Calculations on the (1 0 0) surface plane of FeTeSe (space group Pmn21) (t_film = 7.5 Å) with DFT-PBEsol (remark: doubtful: it includes the strain energy of another functional's geometry) yield a surface energy of 1.15 J/m².
Calculations on the (0 0 1) surface plane of IrSi (space group P213) (t_film = 9.5 Å) with DFT (LDA) (remark: doubtful: it includes the strain energy of another functional's geometry) yield a surface energy of 1.91 J/m².
With DFT-PBEsol, we obtain for the (1 0 0) surface plane of GeSc2Se2Te2 (space group Imm2) (t_film = 11.2 Å) a surface energy of 0.25 J/m².
With DFT-PBE, we obtain for the (110) surface of AlN (space group F-43m) (4.7 Å film) a surface energy of 2.31 J/m².
Calculations on the (11-20) surface of TaNbCN (space group R3m) (7.8 Å film) with DFT-PBE (remark: doubtful: it includes the strain energy of another functional's geometry) yield a surface energy of 2.77 J/m².
With DFT-PBE, we obtain for the (1 1 0) surface plane of MnCoNi2 (space group Pmmm) (t_film = 6.2 Å) (remark: doubtful) a surface energy of 1.92 J/m².
With PET-MAD-S 1.6 (machine-learned potential), we obtain for the (0 1 0) surface plane of HfTa3 (space group Cmmm) (t_film = 9.5 Å) a surface energy of 2.19 J/m².
With rVV10, we obtain for the (100) surface of InGa2As3 (space group I-4m2) (8.3 Å film) a surface energy of 0.66 J/m².
With revPBE+D3, we obtain for the (110) surface of chalcopyrite CuInSe2 (space group I-42d) (10.2 Å film) (remark: doubtful: it includes the strain energy of another functional's geometry) a surface energy of 0.65 J/m².
Calculations on the (10-10) surface plane of hcp Hf (t_film = 21.9 Å) with DFT (LDA) (remark: doubtful: it includes the strain energy of another functional's geometry) yield a surface energy of 2.07 J/m².
With DFT-PBE, we obtain for the (0 0 1) surface plane of orthorhombic MoGe2 (t_film = 8.5 Å) (remark: doubtful: it includes the strain energy of another functional's geometry) a surface energy of 2.19 J/m².
With DFT-PBEsol, we obtain for the (11-20) surface plane of PTaC2 (space group R3m) (t_film = 12.1 Å) (remark: doubtful: the cells may differ in a second way, such as a distortion that only some of them made, so their differences needn't come from the stated change) a surface energy of 1.09 J/m².